Computed values

Q: What does GGA-PBEsol give for ZrIn4Te4 (space group P-1, No. 2)?
A: The volume is 29.5 Å³ per atom.

Task: estimate the r2SCAN meta-GGA result for a Sn8AgAu6(10-11) slab (space group R-3, No. 148) (film thickness 13.1 Å).
Answer: mean distance to the nearest neighbour 2.763 Å, distance between the film's outermost nuclei 11.81 Å and shortest distance between two atoms 2.684 Å

When HfGe2 (Cmcm) is measured, the band gap is 0 eV (a metal, no gap).
Q: What does HSE06 hybrid DFT give for hafnium digermanide (space group Cmcm, No. 63)?
A: The theoretical band gap is 0.00 eV.

Q: What does HSE06 hybrid DFT give for the (110) surface of LaTl5Te4 (space group C2/m) (8.9 Å film)?
A: The theoretical smallest direct gap is 1.798 eV.

Q: What does r²SCAN+rVV10 give for chlorine replacing tellurium in W2Se3Te (space group Pmm2, No. 25) (substitution level 1/4)?
A: The lattice constant a is 3.323 Å, the lattice constant b is 13.43 Å, the lattice constant c is 5.783 Å, the mean distance from the doped site to its 3 nearest neighbours is 2.494 Å and the change in volume per atom is -2.197 %.

Q: What does GGA-PBEsol give for the (100) surface of Rh3In (space group Pmmn) (9.0 Å film)?
A: The theoretical band gap is 0.00 eV.

Task: estimate the AM05 result for V15ScTa8 (space group R-3m, No. 166).
Answer: density of states within about 0.4 eV of the Fermi level 1.339 states/eV per atom

Q: What does optPBE-vdW give for lead replacing scandium in a sheet of scandium thiophosphate (substitution level 1/6) (remark: doubtful: it includes the strain energy of another functional's geometry)?
A: The substitution energy is 4.79 eV.